First-principles data

bare W(110), reaction TaCl5 → TaCl4* + Cl* at a full inhibitor layer of aniline (bound by aniline → C6H6N* + ½ H2; 2.0 per nm²), 1.48 nm² cell, gas at 10 Pa
functional: transition-state theory on r2SCAN+rVV10
remark: not checked against measurements; the inhibitors move aside, over an unknown barrier; with estimated vibrations
log10(r_net / s⁻¹) per site at 250 °C, competing reactions neglected: 4.1
log10(r_net / s⁻¹) per site at 400 °C, competing reactions neglected: 4.0
log10(r_net / s⁻¹) per site at 550 °C, competing reactions neglected: 4.0

Pt5 cluster adsorbed on the bare TiN(111) surface with Ti termination, adsorption only, no surface reaction
functional: PBEsol
remark: the same calculation in r2SCAN+rVV10 missed its lab check; includes a change of the slab's own moment; a larger cell may hold a lower, longer shape; the slab's magnetism may be an artefact
energy of the heaped or upright form less the flat-lying form: 2.89 eV